Computed values

- RbKMg6Cd2P6 [Fmm2]: HSE06 hybrid DFT mixing energy relative to KMg3CdP3 and RbMg3CdP3 in the Pmm2 structure 0.334 meV atom⁻¹